Computed values

CuLiO2 in C2/m, monoclinic, (10-1) face; r2SCAN; E_surf: 0.29 J/m2
Zn7Mg24PbO32 in Pm-3m, cubic; an optimally tuned hybrid with spin-orbit coupling; theoretical band gap E_g: 4.55 eV
Bi6Cu5O12 in P-1, (001) surface; PBEsol; E_surf: 0.19 J/m2
Sr8K2Te9 in P4/nmm, tetragonal, (001) face; HSE06, as a correction to r2SCAN+rVV10 (remark: from the mean of two faces 1.8 eV apart); ionisation energy (IE) of the most stable crystal face calculated with HSE06: 3.92 eV; HSE06 electron affinity: 1.58 eV
CdBrCl in Pnma, orthorhombic; r2SCAN+rVV10, averaged at 300 K; ⟨m_h*⟩: 2.28 m0
ZnPt2 in Pnma, orthorhombic; r2SCAN; net spin moment: 0.00 μ_B/atom
SiPSe in P2_1, monoclinic; r2SCAN+rVV10; modulus of elasticity in shear: 19 GPa; E: 45 GPa
RuLa2 in P4_2/mnm, tetragonal; r2SCAN; volume per atom: 32.1 Å3/atom
Zn4Ni15Fe in P-1, triclinic, (001) face; RPBE; E_ads(O) from RPBE: 0.16 eV; E_ads of CO (RPBE): -1.27 eV; RPBE adsorption energy difference ΔE_O − ΔE_CO: 1.44 eV
Sn2C3N6 in R3c, rhombohedral; r2SCAN; density: 3.48 g/cc; crystal binding energy relative to isolated atoms: 5.13 eV atom⁻¹
brannerite-type MgV2O6 in C2/m, (11-2) surface; r2SCAN; E_surf: 0.94 J/m2
Zn2Ge3O8 in C2/c, monoclinic; r2SCAN; bulk modulus B_0: 127 GPa
TbNdCs2Te4 in P2/c, monoclinic; r2SCAN (remark: 4f moments left out); net spin moment: 0.00 μ_B/atom
LaMg15Hf15VB64 in P6/mmm; r2SCAN; density: 6.82 g/cc; energy relative to competing phases: 79 meV per atom; crystal binding energy relative to isolated atoms: 6.05 eV atom⁻¹; N(E_F): 0.14 per eV per atom
Zr4N5H in I4, tetragonal, (130) face; PET-MAD, on structures that it relaxed and DFT didn't (remark: on (130), N next to Zr, H to N and Zr); NH3 dissociation barrier from the adsorbed state, with energies and relaxed structures from a machine-learned interatomic potential: 0.43 eV; transition-state energy for NH3 dissociation (MLIP energies and geometries): -0.66 eV
CrB-type niobium monoboride in Cmcm, orthorhombic; r2SCAN; formation enthalpy: -0.85 eV atom⁻¹
zirconium tetrachloride (ZrCl4) in P2_12_12, orthorhombic; r2SCAN+rVV10; formation enthalpy: -2.13 eV atom⁻¹ [experiment: ZrCl4 (monoclinic, P2/c): formation enthalpy = -979.8 kJ/mol (298 K)]
Cd2Cu2O5 in P4_2/m, tetragonal; r2SCAN; formation enthalpy: -0.82 eV atom⁻¹
InGaAl2Sb4 in I-4; r2SCAN; net spin moment: 0.00 μ_B/atom
Be3CoTi4 in R-3m, rhombohedral; r2SCAN; density: 4.47 g/cc; energy relative to competing phases: 48 meV per atom; crystal binding energy relative to isolated atoms: 4.55 eV atom⁻¹; N(E_F): 0.74 per eV per atom
Rh2Bi2O7 in Fd-3m, cubic; SCAN; formation enthalpy: -1.10 eV atom⁻¹
Ca2WO5 in P21/c; HSE06; net spin moment: 0.00 μ_B/atom
BaZn3S4 in P3121; r2SCAN+rVV10; volume per atom: 22.3 Å3/atom
IrZr2 in I4/mcm, tetragonal, (100) face; r2SCAN; E_surf: 1.96 J/m2
KCdZn2(BO3)2F in P-31c; an optimally tuned hybrid (PBE-based); tuned short-range exact-exchange mixing parameter: 33.1 %; spatial spread of the Wannier orbital on which the hybrid functional is tuned: 0.93 Å²
PbMg3Ti4O12 in R-3; r2SCAN; formation enthalpy: -3.06 eV atom⁻¹
SiB3O6 in Pa-3, cubic; r2SCAN; modulus of elasticity in shear: 5 GPa; E: 11 GPa
Pr5Sb2Te2 in P4/nmm; r2SCAN+rVV10; formation enthalpy: -1.43 eV atom⁻¹
WAs2O7 in C2, monoclinic; r2SCAN+U; bulk modulus B_0: 26 GPa
SnCdNa2S4 in I-4, tetragonal; HSE06; theoretical band gap E_g: 2.99 eV
Bi3Al3W2S13 in P312; HSE06+D3; volume per atom: 21.5 Å3/atom
silicon ditelluride (SiTe2) in P6_3mc, hexagonal; r2SCAN+rVV10; volume per atom: 27.8 Å3/atom